{"compound": "hydroxylated α-cristobalite SiO₂(101) (single silanols, 4.9 OH/nm²)", "system": "O atom (in C6H13O3V; bonded to C and V) of the adsorbed product of the step O-VO(OiPr)2* + H → O-VO(OiPr)(OCMe2)* + H2 (earlier: VO(OiPr)3 binds at O-H and loses OiPr as iPrOH), surface coverage 0.61 nm⁻²", "method": "HSE06 ΔSCF on r²SCAN+rVV10 geometries", "remark": "its lab check passed, but had no case like this; the product may have lower forms; less sure, as electrons probably drifted into a level that the hole pulls down", "O 1s binding energy (referenced to the vacuum level of the adsorbate-free surface, calibrated to one measured line) [eV]": 538.62, "O 1s chemical shift referenced to the substrate's own O 1s line [eV]": 0.67}
{"compound": "monoclinic HfO2(010) between W(110) electrodes with 5.6 more O per nm²", "system": "O atom (bonded to 3 Hf at 2.04 to 2.09 Å; 3.0 Å from the defect's centre; 4.4 Å into the monoclinic HfO2(010) from the electrode's outer plane) at Si on Hf's site (2.0 Å into the monoclinic HfO2(010) from the electrode's outer plane) in a stack", "method": "LAK ΔSCF on r²SCAN geometries", "remark": "atoms' shifts narrowly missed their lab check; one small model of the interface; includes a wider rearrangement of the stack; the oxide's binding energies are probably too high", "O 1s XPS peak position in binding energy (E_F = 0, calibrated to one measured peak) [eV]": 530.72}
{"compound": "0.5 ML O(3-fold hollow)/Mo(110)-(2×1)", "system": "O atom (bonded to Mo, and to 3 Mo of the surface) of intact adsorbed MoOCl4, surface coverage 0.89 nm⁻²", "method": "PBEsol ΔSCF on r²SCAN+rVV10 geometries", "remark": "its lab check passed, but had no case like this; partly dissociated, with a bond stretched by over 18%; at best metastable, as a reacted form is lower", "BE(O 1s) relative to the Fermi edge with single-line experimental calibration [eV]": 531.00}
{"compound": "hydroxylated monoclinic HfO₂(-111) surface (2.3 terminal OH/nm², 2.3 bridging OH/nm²)", "system": "surface O atom (bonded to Hf, and to W of the adsorbate; accepting an H bond from O; level with the adsorbate-free surface's top heavy atom) beside the adsorbed product of the step O-H* + W(NtBu)2(NMe2)2 → O-W(NtBu)2(NMe2)* + HNMe2, surface coverage 0.76 nm⁻²", "method": "PBEsol ΔSCF on r²SCAN+rVV10 geometries", "remark": "its lab check passed, but had no case like this; the product may have lower forms", "O 1s binding energy (referenced to the vacuum level of the adsorbate-free surface, calibrated to one measured line) [eV]": 535.44, "O 1s chemical shift referenced to the substrate's own O 1s line [eV]": 0.10}